Computed values

r²SCAN gives Li₅CrMn₃Sb₄ in Cm a calculated density of 4.53 g/cm3 and a cohesive energy per atom of 2.87 eV per atom. r²SCAN predicts that Na₂Fe₃O₄N in P2₁ has a calculated density of 3.75 g/cm3 and a cohesive energy per atom of 4.65 eV per atom. r²SCAN predicts that NaLi2Mg2F7 in I4/mmm has a calculated density of 2.87 g/cm3 and a cohesive energy per atom of 4.59 eV per atom. r²SCAN+U gives SrLaFeO4 in P4/nmm a calculated density of 6.00 g/cm3 and a decomposition energy (negative if stable) of -16 meV atom⁻¹. r²SCAN+rVV10 predicts that Y₃Mn₅Ni₁₀ in P6mm has a calculated density of 7.29 g/cm3, a decomposition energy (negative if stable) of 128 meV atom⁻¹, a cohesive energy per atom of 4.61 eV per atom and a density of states at the Fermi level of 0.71 per eV per atom. r²SCAN+rVV10 predicts that Ba₄SbI₅ in Immm has a calculated density of 4.52 g/cm3 and a cohesive energy per atom of 3.74 eV per atom. r²SCAN gives Ba₃ThSe₇ in Imm2 a calculated density of 5.62 g/cm3, a decomposition energy (negative if stable) of -13 meV atom⁻¹ and a cohesive energy per atom of 4.62 eV per atom. r²SCAN+rVV10 predicts that La₂CuAuSe₄ in Pma2 has a calculated density of 7.34 g/cm3, a decomposition energy (negative if stable) of 45 meV atom⁻¹ and a cohesive energy per atom of 4.90 eV per atom. Experiment gives NaBO2 (hexagonal, R-3c) a density of 2.464 g/cm³. r²SCAN+rVV10 predicts that NaBO₂ in P2₁ has a calculated density of 2.71 g/cm3, a decomposition energy (negative if stable) of 39 meV atom⁻¹ and a cohesive energy per atom of 5.71 eV per atom. r²SCAN+rVV10 gives CrVO(PO₄) in Imma a calculated density of 4.05 g/cm3 and a cohesive energy per atom of 5.78 eV per atom. As measured, Mg2TiO4 (cubic, Fd-3m) has a density of 3520 kg/m³. r²SCAN predicts that inverse spinel Mg₂TiO₄ in Imma has a calculated density of 3.56 g/cm3, a decomposition energy (negative if stable) of 26 meV atom⁻¹ and a cohesive energy per atom of 5.92 eV per atom. r²SCAN predicts that BaRh₂GeAs in I4mm has a calculated density of 7.53 g/cm3, a decomposition energy (negative if stable) of -13 meV atom⁻¹, a cohesive energy per atom of 4.83 eV per atom and a density of states at the Fermi level of 0.44 per eV per atom. r²SCAN predicts that KTaSe₃ in P2₁ has a calculated density of 5.33 g/cm3, a decomposition energy (negative if stable) of -19 meV atom⁻¹, a cohesive energy per atom of 4.39 eV per atom and a density of states at the Fermi level of 0.00 per eV per atom. r²SCAN gives NpNi in Fd-3m a calculated density of 16.41 g/cm3, a decomposition energy (negative if stable) of -42 meV atom⁻¹ and a cohesive energy per atom of 4.78 eV per atom. r²SCAN+rVV10 predicts that PCl₉ in C2 has a calculated density of 1.92 g/cm3, a decomposition energy (negative if stable) of 18 meV atom⁻¹ and a cohesive energy per atom of 2.10 eV per atom. r²SCAN+D4 predicts that (POCl₃)(PO₂Cl₃) in P1 has a calculated density of 1.99 g/cm3 and a decomposition energy (negative if stable) of 108 meV atom⁻¹. r²SCAN+rVV10 predicts that Sr2CoNbO6 in Fm-3m has a calculated density of 6.06 g/cm3, a decomposition energy (negative if stable) of -30 meV atom⁻¹ and a cohesive energy per atom of 6.11 eV per atom. r²SCAN predicts that Cu₂GeO₄ in P4/nmm has a calculated density of 5.06 g/cm3 and a cohesive energy per atom of 4.42 eV per atom. When KH2AsO4 (I-42d) is measured, the density is 2.867 g/cm³ (single crystal, 293 K). r²SCAN gives ferroelectric KH₂AsO₄ a calculated density of 2.86 g/cm3, a decomposition energy (negative if stable) of -30 meV atom⁻¹ and a cohesive energy per atom of 3.94 eV per atom. r²SCAN predicts that La₂CoMnO₆ in Pmma has a calculated density of 6.93 g/cm3, a decomposition energy (negative if stable) of 25 meV atom⁻¹, a cohesive energy per atom of 6.09 eV per atom and a density of states at the Fermi level of 0.10 per eV per atom. In experiments on Sr2SiS4 (monoclinic, P21/m), the density is 3.23 g/cm³ (X-ray density). r²SCAN predicts that Sr₂SiS₄ in P2₁ has a calculated density of 3.09 g/cm3, a decomposition energy (negative if stable) of 42 meV atom⁻¹ and a cohesive energy per atom of 4.64 eV per atom. GGA-PBE gives CrAsO₃ in Pnma a calculated density of 5.43 g/cm3, a decomposition energy (negative if stable) of 161 meV atom⁻¹ and a cohesive energy per atom of 4.72 eV per atom. r²SCAN gives AcSI in P21/c a calculated density of 6.08 g/cm3, a decomposition energy (negative if stable) of -38 meV atom⁻¹ and a cohesive energy per atom of 4.85 eV per atom. r²SCAN+rVV10 predicts that V₂MoO₈ in P1 has a calculated density of 3.14 g/cm3, a decomposition energy (negative if stable) of 94 meV atom⁻¹ and a cohesive energy per atom of 5.77 eV per atom.